Simulation summary

With hybrid DFT (HSE06), we obtain for scandium-doped wurtzite GaN, 33.3% of cation sites, column-ordered along the c direction (supercell of Ga₃₂Sc₁₆N₄₈, σij = 0 for all components) (remark: this method missed its lab check) a computed band gap (counting any defect levels) of 3.8 eV.
With DFT (r2SCAN), we obtain for a Zn atom (bonded to 5 O; 2.45 Å from the defect) at interstitial H (charge +1; as a hydroxyl; nearest metals Ga at 2.3 Å, Zn at 2.5 Å, Ga at 2.5 Å, Ga at 2.5 Å and Zn at 2.8 Å) in amorphous In-Ga-Zn oxide (In:Ga:Zn = 1:4:1) (remark: such values missed their lab check; a learned potential made the glass) a C_Q(⁶⁷Zn) of 9.1 MHz and an asymmetry parameter η of the electric field gradient tensor of 0.27.
With hybrid DFT (HSE06), we obtain for P replacing Hf in monoclinic HfO₂ (P2₁/c, monoclinic) (spin magnetic moments of 0 and 1 μB in charge states +1 and 0, respectively, metastable in charge state +1) (remark: one charge is never the lowest (negative U); from an extrapolated curve; such values missed their lab check) a lattice relaxation energy in charge state 0, starting from the relaxed structure of charge state +1 of 3.50 eV.
With optB88-vdW//rev-vdW-DF2, we obtain for the reaction Al3Sc(s) + AlI3(g) → ScI3(s) + 4 Al(s) (remark: this method missed its lab check, putting depositions too far uphill) an electronic energy change of the reaction, ΔE of -1.82 eV, a ΔrG at 200 °C, pi = 1 bar for every gas of -0.96 eV, a ΔrG at 300 °C, pi = 1 bar for every gas of -0.79 eV and a ΔrG at 400 °C, pi = 1 bar for every gas of -0.63 eV.
Calculations on the reaction Si-H* + MoCp2H2 → Si-MoH(C5H5)2* + H2 (MoCp2H2 = bis(cyclopentadienyl)dihydridomolybdenum) on silicon (100) surface, 2×1 dimer reconstruction, with one hydrogen atom on each dimer atom (A = 1.18 nm² per cell) with rev-vdW-DF2//r2SCAN+rVV10 (remark: r2SCAN+rVV10 missed its lab check on barriers) yield an activation barrier from the adsorbed state of 1.62 eV and a transition-state energy relative to the separated reactants of 1.14 eV.
Calculations on h-BN-like bulk AlN (layers kept flat) with 16.7 cat.% In overall and alternating In-containing and In-free basal planes (supercell of Al₄₀In₈N₄₈, σij = 0 for all components) with HSE06 on r2SCAN+rVV10 geometries (remark: not checked against measurements) yield a relative energy (wurtzite phase = 0) of 333.2 meV per formula unit.
Calculations on a Ga atom (neighbours O at 1.82, 1.83 and 1.88 Å; H at 1.54 Å; nearest metal Ga at 2.95 Å; 1.54 Å from the defect) at an O vacancy holding one H (charge -1; as H on metal; the missing O was bonded to 1 In and 2 Ga; nearest metals Ga at 1.8 Å, Ga at 1.8 Å, In at 2.1 Å, Ga at 3.6 Å and Ga at 3.6 Å) in amorphous multicomponent oxide with In, Ga and Zn cations in a mole ratio of 2:3:1 with HSE06 ΔSCF on r2SCAN geometries (remark: not checked against measurements; a learned potential made the glass; it may ionize in a larger cell; metals trap two of the electrons, and in HSE06 such forms are almost never as stable as charge +1; without the cell's charged background, about 0.2 eV higher per unit of positive charge) yield a Ga 2p core-level shift (CLS) from the mean Ga binding energy in the pristine film of -0.45 eV.
With RPBE//rev-vdW-DF2, we obtain for the I-transfer step from adsorbed AlHI to the Mo(110) surface, AlHI* → AlH* + I* (remark: this method puts whole depositions too far uphill; an adsorbate has partly split) a reaction energy relative to isolated adsorbed species, without coadsorbate interactions of -0.35 eV.
With LAK + Landauer transport, we obtain for the asymmetric 40.5° grain boundary (5 -14 3)/(-5 -13 6) (Σ23) in fcc Au (remark: the same calculation in r2SCAN missed its lab check; a form of nearly equal energy has another resistance) an ASR (area-specific resistance) of 0.236 fΩ m², an average electron reflection coefficient of 17.1 % and a Landauer–Büttiker conductance per unit area of 0.7254 ×10¹⁵ S/m².
Calculations on the reaction O-H* + Si(nPr)Cl3 → O-SiCl3* + C3H8 (first ligand exchange) on α-cristobalite SiO₂(101) terminated by 4.9 non-geminal single silanol groups per nm² (A = 1.63 nm² per surface cell) with transition-state theory on HSE06-D3(BJ)//r2SCAN+rVV10 (remark: r2SCAN+rVV10 missed its lab check on barriers) yield a log₁₀ of the rate of crossing the barrier from the gas, per free site, in s⁻¹, at p = 1 Torr and T = 100 °C of -18.2, a log₁₀ of the rate of crossing the barrier from the gas, per free site, in s⁻¹, at p = 1 Torr and T = 200 °C of -14.6, a log₁₀ of the rate of crossing the barrier from the gas, per free site, in s⁻¹, at p = 1 Torr and T = 300 °C of -12.2, a log₁₀ of the rate of crossing the barrier from the gas, per free site, in s⁻¹, at p = 1 Torr and T = 400 °C of -10.5, a log10 of the surface reaction rate constant in s⁻¹, starting from the adsorbed state, at 100 °C of -13.7 and a log10 of the surface reaction rate constant in s⁻¹, starting from the adsorbed state, at 200 °C of -8.4.
Calculations on atomic Cl adsorbed on GaN(0001), with H on three in four of the top Ga atoms (surface coverage 0.95 /nm²) with r2SCAN+rVV10 (remark: not checked against measurements; a self-trapped state could be lower; the gap nearly closes, so it's sensitive to the cell and method; the slab has an unscreened polarization field; at best metastable, as a reacted form is lower in r2SCAN+rVV10) yield a ΔE_ads (negative means binding) of -1.93 eV and a ΔE_ads relative to ½ Cl₂(g) of -0.62 eV.
Calculations on the gas-phase dissociative electron attachment e⁻ + MoF2Cl4 → MoFCl4 + F⁻ with PBE0-D3(BJ)//ωB97X-D3(BJ) (remark: not checked against measurements) yield a thermodynamic energy threshold E_thr at 0 K of -0.41 eV.
With hybrid DFT (HSE06), we obtain for V_O near the Al₂O₃/4H-SiC(0001) interface (depth 5.3 Å in a-Al₂O₃ from interface 2 with the C face (000-1) of 4H-SiC, site with 3 Al neighbours) (remark: one site in one model) a total spin magnetic moment (q = +2) of 0.00 μB and a shortest Al-Al distance across the vacancy in charge state +2 of 3.38 Å.
With PBE0-D3(BJ)//ωB97X-D3(BJ), we obtain for gas-phase negative ion formation via e⁻ + C₆F₁₂O → CF₃CFC(O)CF(CF₃)₂⁻ + F (parent molecule: perfluoro(2-methyl-3-pentanone)) (remark: not checked against measurements) a thermodynamic energy threshold E_thr at 0 K of 1.04 eV.
Calculations on gaseous TiCl2(NH3) (name: amminedichlorotitanium) with binary-encounter-Bethe (BEB) theory on Hartree-Fock orbitals with an ωB97M-V threshold (remark: not checked against measurements; Hartree-Fock's electronic state may differ from DFT's) yield a maximum of the total ionization cross section σ_ion(E) for electron collisions of 13.1 Å² and an energy of the electron-impact ionisation cross-section maximum of 72 eV.
Calculations on the coherent interface of C54 TiSi2(001) with Al-terminated α-Al2O3(0001) (matched at 1:1 surface cells, rotated by 0.1°, Al2O3 strained by 0.4% and -0.2%, with a the shortest axis and c the longest) with DFT-PBEsol (remark: the same calculation in r2SCAN missed its lab check; an idealized interface; a lower structure may exist; the interface was relaxed in a higher electronic state; its electronic or magnetic state is unsure) yield an adhesion work of 1.10 J/m2 and a W_sep for adhesive failure, both faces keeping their interfacial atoms of 1.66 J/m2.